Computed values

Within r²SCAN+rVV10, melt-quenched amorphous (Al2O3)0.76(Ta2O5)0.24 (remark: a learned potential made the glass) is found to have a density of 4.848 g/cm³, a Young's modulus of 142 GPa, a mean coordination of the cations of 4.88, a mean bond length of 1.858 Å and a formation energy of -3.16 eV/atom.
melt-quenched amorphous Si0.54La0.18Zr0.15Al0.13O1.082N0.509 was studied in r²SCAN with HSE06's shift (remark: a learned potential made the glass), where its calculated Tauc gap equals 4.36 eV and its refractive index at 633 nm equals 1.922.
Within r²SCAN with HSE06's shift, melt-quenched amorphous (HfO2)0.1(TeO2)0.9 (remark: a learned potential made the glass) is found to have a calculated Tauc gap of 3.57 eV and a refractive index at 633 nm of 2.168.
amorphous Si59B24Zr17 oxide was studied in DFT (r2SCAN) (remark: a learned potential made the glass), where its static dielectric constant equals 5.70.
Within DFT (r2SCAN), amorphous Fe50Co39B11 (remark: a learned potential made the glass) is found to have a density of 7.939 g/cm³, a mean coordination of 12.6, a mean bond length of 2.504 Å and a formation energy of 0.0399 eV/atom.
melt-quenched amorphous Ge15Sb22Se63 was studied in hybrid DFT (HSE06) (remark: a learned potential made the glass), where its calculated gap without tail states equals 2.22 eV.
Within r²SCAN+rVV10, melt-quenched amorphous (SnO2)0.66(ZnO)0.277(In2O3)0.064 (remark: a learned potential made the glass) is found to have a density of 6.450 g/cm³, a Young's modulus of 123 GPa, a mean coordination of the cations of 5.45, a mean bond length of 2.059 Å and a formation energy of -1.72 eV/atom.
melt-quenched amorphous Si0.64La0.36O1.301N0.346 was studied in DFT (r2SCAN) (remark: a learned potential made the glass), where its formation energy equals -2.787 eV/atom.
Within r²SCAN with HSE06's shift, amorphous Zn53Ga18In18Sn11 oxide (remark: a learned potential made the glass) is found to have a refractive index at 633 nm of 2.048.
melt-quenched amorphous (Ta2O5)0.538(ZrO2)0.462 was studied in DFT (r2SCAN) (remark: a learned potential made the glass), where its static dielectric constant equals 20.3.
Within DFT (r2SCAN), amorphous As40S50Se10 (remark: a learned potential made the glass) is found to have a static dielectric constant of 9.88.
Within DFT (r2SCAN), melt-quenched amorphous Si31C43H26 (at.%, density 2.373 g/cm³) (remark: a learned potential made the glass) is found to have a static dielectric constant of 8.38.
Within r²SCAN+rVV10, melt-quenched amorphous Ga13In9Se78 (remark: a learned potential made the glass) is found to have a density of 4.697 g/cm³, a Young's modulus of 21.9 GPa, a mean bond length of 2.488 Å and a formation energy of -0.268 eV/atom.
Within r²SCAN with HSE06's shift, melt-quenched amorphous (Al2O3)0.481(SiO2)0.237(HfO2)0.148(ZrO2)0.133 (remark: a learned potential made the glass) is found to have a calculated Tauc gap of 5.78 eV and a refractive index at 633 nm of 1.752.
melt-quenched amorphous (SiO2)0.425(SrO)0.425(Al2O3)0.149 was studied in r²SCAN+rVV10 (remark: a learned potential made the glass), where its density equals 3.407 g/cm³, its Young's modulus equals 71.7 GPa, its mean coordination of the cations equals 5.14, its mean bond length equals 2.146 Å and its formation energy equals -3.21 eV/atom.
melt-quenched amorphous As31Se28S41 was studied in DFT (r2SCAN) (remark: a learned potential made the glass), where its static dielectric constant equals 9.19.
Within DFT (r2SCAN), melt-quenched amorphous Hf0.53Y0.47O1.513N0.168 (remark: a learned potential made the glass) is found to have a static dielectric constant of 20.3.
melt-quenched amorphous (SnO2)0.54(ZnO)0.46 was studied in DFT (r2SCAN) (remark: a learned potential made the glass), where its static dielectric constant equals 14.9.
melt-quenched amorphous (SnO2)0.713(In2O3)0.149(ZnO)0.138 was studied in r²SCAN+rVV10 (remark: a learned potential made the glass), where its density equals 6.539 g/cm³, its Young's modulus equals 120 GPa, its mean coordination of the cations equals 5.65, its mean bond length equals 2.086 Å and its formation energy equals -1.74 eV/atom.
melt-quenched amorphous (Al2O3)0.71(Sc2O3)0.29 was studied in r²SCAN+rVV10 (remark: a learned potential made the glass), where its density equals 3.349 g/cm³, its Young's modulus equals 154 GPa, its mean coordination of the cations equals 4.98, its mean bond length equals 1.915 Å and its formation energy equals -3.39 eV/atom.
melt-quenched amorphous (Al2O3)0.481(SiO2)0.519 was studied in r²SCAN with HSE06's shift (remark: a learned potential made the glass), where its calculated Tauc gap equals 5.98 eV and its refractive index at 633 nm equals 1.612.
melt-quenched amorphous (SnO2)0.793(In2O3)0.117(WO3)0.089 was studied in r²SCAN+rVV10 (remark: a learned potential made the glass), where its density equals 6.681 g/cm³, its Young's modulus equals 117 GPa, its mean coordination of the cations equals 5.83, its mean bond length equals 2.073 Å and its formation energy equals -1.80 eV/atom.
melt-quenched amorphous Ag5Sb21S74 was studied in DFT (r2SCAN) (remark: a learned potential made the glass), where its static dielectric constant equals 11.4.
Within r²SCAN with HSE06's shift, amorphous Al83Ti17 oxide (remark: a learned potential made the glass) is found to have a calculated Tauc gap of 4.39 eV and a refractive index at 633 nm of 1.815.
Within r²SCAN+rVV10, melt-quenched amorphous Sb23Se49S28 (remark: a learned potential made the glass) is found to have a density of 4.346 g/cm³, a Young's modulus of 16.8 GPa, a mean bond length of 2.483 Å and a formation energy of -0.0450 eV/atom.
melt-quenched amorphous (SnO2)0.75(Al2O3)0.219(In2O3)0.031 was studied in r²SCAN+rVV10 (remark: a learned potential made the glass), where its density equals 5.753 g/cm³, its Young's modulus equals 144 GPa, its mean coordination of the cations equals 5.58, its mean bond length equals 2.003 Å and its formation energy equals -2.20 eV/atom.
melt-quenched amorphous (HfO2)0.851(Lu2O3)0.064(TiO2)0.085 was studied in r²SCAN with HSE06's shift (remark: a learned potential made the glass), where its calculated Tauc gap equals 4.20 eV and its refractive index at 633 nm equals 2.112.
Within r²SCAN+rVV10, melt-quenched amorphous Ge16Te11Se29S44 (remark: a learned potential made the glass) is found to have a density of 3.518 g/cm³, a Young's modulus of 12.5 GPa, a mean coordination of 2.34, a mean bond length of 2.307 Å and a formation energy of -0.0679 eV/atom.
Within DFT (r2SCAN), melt-quenched amorphous Si81C5N7H7 (at.%, density 2.258 g/cm³) (remark: a learned potential made the glass) is found to have a static dielectric constant of 15.5.
Within DFT (r2SCAN), amorphous Al80Si20 oxynitride with 18% N (remark: a learned potential made the glass) is found to have a static dielectric constant of 8.68.
Within DFT (r2SCAN), melt-quenched amorphous (SiO2)0.548(BaO)0.376(B2O3)0.075 (remark: a learned potential made the glass) is found to have a static dielectric constant of 8.81.
melt-quenched amorphous (HfO2)0.485(La2O3)0.22(Sc2O3)0.212(Ta2O5)0.083 was studied in r²SCAN+rVV10 (remark: a learned potential made the glass), where its density equals 7.031 g/cm³, its Young's modulus equals 127 GPa, its mean coordination of the cations equals 6.39, its mean bond length equals 2.222 Å and its formation energy equals -3.70 eV/atom.